Calculated properties

α-aluminium oxide in R-3c, magnesium-copper pair (Mg_Al–Cu_i), charge -1, spin 1/2, about C3 symmetry, nucleus: O with 3 Al at 1.79 to 1.88 Å and 1 Cu at 2.14 Å, 2.38 Å from the atom with the most spin, mean of 3 alike by r2SCAN on HSE06 geometries (remark: this charge is never the stable one; the sign means little, as η is near 1) → nuclear quadrupole coupling constant of ¹⁷O 2.04 MHz
m-hafnium dioxide, indium-tantalum pair (In_Hf–Ta_Hf), charge -1, spin 1/2, about C1 symmetry, nucleus: O with 1 Ta at 2.02 Å and 2 Hf at 2.07 to 2.12 Å, 2.02 Å from the atom with the most spin by r2SCAN on HSE06 geometries → nuclear quadrupole coupling constant of ¹⁷O -1.41 MHz, spin density integrated over the atom's Voronoi cell 0.028 electrons
quartz (silicon(IV) oxide) in P3221, arsenic-hafnium pair (As_Si–Hf_Si), charge 0, spin 1/2, about C1 symmetry, nucleus: O with 1 As at 1.72 Å and 1 Hf at 1.97 Å, 1.72 Å from the atom with the most spin by r2SCAN on HSE06 geometries (remark: this charge is never the stable one) → nuclear quadrupole coupling constant of ¹⁷O -6.26 MHz, spin density integrated over the atom's Voronoi cell 0.025 electrons
rutile titanium(IV) oxide, ruthenium dopant on a titanium site, charge +1, spin 3/2, about D2h symmetry, nucleus: O with 3 Ti at 1.94 to 1.99 Å, 4.57 Å from the atom with the most spin, mean of 8 alike by HSE06 hybrid DFT (remark: the sign means little, as η is near 1) → nuclear quadrupole coupling constant of ¹⁷O 1.56 MHz, nuclear quadrupole coupling asymmetry η 0.95
monoclinic zirconium oxide, carbon-gallium pair (C_O–Ga_Zr), charge 0, spin 1/2, on the O site with 3 Zr at a mean 2.09 Å, about C1 symmetry, nucleus: O with 4 Zr at 2.13 to 2.36 Å, 2.81 Å from the atom with the most spin by r2SCAN on HSE06 geometries (remark: this charge is never the stable one) → nuclear quadrupole coupling constant of ¹⁷O -1.12 MHz, spin density integrated over the atom's Voronoi cell 0.018 electrons
hafnium zirconate (HfZrO4) in Pc, strontium-strontium pair (Sr_Hf–Sr_Hf), polar orthorhombic phase, Hf and Zr in alternate (001) planes, charge -1, spin 1/2, about C1 symmetry, nucleus: O with 1 O at 2.06 Å, 1 Hf at 2.11 Å, 1 Zr at 2.11 Å and 1 Sr at 2.28 Å, with the most spin by r2SCAN on HSE06 geometries (remark: this charge is never the stable one) → nuclear quadrupole coupling constant of ¹⁷O -8.52 MHz, spin density integrated over the atom's Voronoi cell 0.548 electrons